MgZn2-type YbCd2: calculated and measured properties

Lattice constant a: calculated: r²SCAN 5.961 Å | lab: 5.991 Å (MgZn2 type (C14))
Lattice constant c: calculated: r²SCAN 9.426 Å | lab: 9.596 Å (MgZn2 type (C14))